Computed values

| Formula | Symmetry | System | Functional | Remark | Result |
|---|---|---|---|---|---|
| RuIrGeSi | P4mm | +0.5% biaxial strain in the (001) plane | SevenNet-l3i5 (machine-learned potential) | - | elastic strain energy 0.521 meV per atom; average in-plane stress (tensile positive) 1.220 GPa |
| TiF2Cl2 | Cmmm | +0.5% biaxial strain in the (010) plane | r²SCAN+D3(BJ) | - | elastic strain energy 0.390 meV per atom; average in-plane stress (tensile positive) 0.846 GPa |
| CrSb<sub>2</sub> | Pnn2 | -1.2% uniaxial strain along [010] | CHGNet 0.3.0 (machine-learned potential) | - | elastic strain energy 0.187 meV per atom; uniaxial stress (tension positive) -0.302 GPa |
| Cu2ZnSnS4 | I-42m | -3% uniaxial strain along [001], other dimensions held | MACE-MPA-0 (machine-learned potential) | - | elastic strain energy 5.015 meV per atom; uniaxial stress (tension positive) -2.694 GPa |
| BiInO3 | R32 | +2.25% shear strain between [1-100] and [11-20] | PBEsol | - | elastic strain energy 1.123 meV per atom; shear component of the stress tensor 1.093 GPa |
| TiNiCuAl | P4mm | +2.4% biaxial strain in the (001) plane, other dimensions held | EAM (force field) | doubtful: it relaxed to a cell whose proportions differ from the given one's by over 8% | elastic strain energy 9.720 meV per atom; average in-plane stress (tensile positive) 4.360 GPa |
| BC<sub>2</sub>N | Pmm2 | +4.5% uniaxial strain along [010], other dimensions held | LDA | - | elastic strain energy 31.33 meV per atom; uniaxial stress (tension positive) 36.58 GPa |
| PbSiGe2 | R3m | -3% biaxial strain in the (11-20) plane, other dimensions held | PBE | - | elastic strain energy 19.62 meV per atom; average in-plane stress (tensile positive) -4.032 GPa |
| RuCo<sub>3</sub>Si<sub>4</sub> | R3 | +3% biaxial strain in the (0001) plane, other dimensions held | MACE-MPA-0 (machine-learned potential) | - | elastic strain energy 29.25 meV per atom; average in-plane stress (tensile positive) 12.39 GPa |
| In<sub>5</sub>GaSe<sub>6</sub> | - | ultrathin sheet, +0.75% biaxial strain in its plane | PBEsol | - | elastic strain energy 0.802 meV per atom; avg. in-plane σ<sub>2D</sub> (tension > 0) 0.535 N/m |
| LuAuGe | P6<sub>3</sub>mc | -1% uniaxial strain along [0001] | MACE-MPA-0 (machine-learned potential) | - | elastic strain energy 0.475 meV per atom; uniaxial stress (tension positive) -0.746 GPa |
| orthorhombic La<sub>2</sub>Ti<sub>2</sub>O<sub>7</sub> | Cmc2<sub>1</sub> | +3.6% shear strain between [010] and [100] | MACE-MPA-0 (machine-learned potential) | - | elastic strain energy 3.358 meV per atom; shear component of the stress tensor 2.317 GPa |